Simulation summary

1. film of Bi2TeO6 (010) on ZnGeP2 (100): r2SCAN+rVV10 separation work 1.93 J m⁻², shortest film–substrate distance 1.53 angstrom, interfacial dipole energy 1.07 eV
2. a-Al2O3–Nb3Zr interface: r2SCAN (remark: a learned potential made the glass) vacuum work function of the electrode cleaved from the insulator 3.556 eV, unrelaxed W_sep 3.150 J m⁻²
3. BaAu2O4 (112) grown on Ca3AsN (100): r2SCAN+rVV10 with HSE06 band edges valence band offset of BaAu2O4 with respect to Ca3AsN -1.36 eV, conduction band offset of BaAu2O4 with respect to Ca3AsN 0.01 eV
4. 6H-SiC (000-1)–RhTe2 interface: r2SCAN interfacial energy 0.88 J m⁻²
5. F-43m BP(110) on F-43m YNiBi(110): r2SCAN+rVV10 with HSE06 band edges valence band offset of BP with respect to YNiBi -0.72 eV, conduction band offset of BP with respect to YNiBi 1.01 eV
6. film of VFeSb (100) on FeAs2 (101): r2SCAN+rVV10 separation work 2.93 J m⁻², shortest film–substrate distance 2.30 angstrom, interfacial dipole energy -0.82 eV
7. Si0.71875Ge0.28125/Si0.78125Ge0.125Sn0.09375 heterostructure grown on Si(001): HSE06 with spin–orbit coupling conduction band offset of Si0.78125Ge0.125Sn0.09375 with respect to Si0.71875Ge0.28125 -0.077 eV, valence band offset of Si0.71875Ge0.28125 with respect to Si0.78125Ge0.125Sn0.09375 -0.220 eV, theoretical band gap of Si0.71875Ge0.28125 0.915 eV, theoretical band gap of Si0.78125Ge0.125Sn0.09375 0.618 eV
8. KNO3 (11-20) grown on InGaAs2 (100) [zincblende (110)]: r2SCAN+rVV10 with HSE06 band edges valence band offset of KNO3 with respect to InGaAs2 -3.90 eV, conduction band offset of KNO3 with respect to InGaAs2 0.59 eV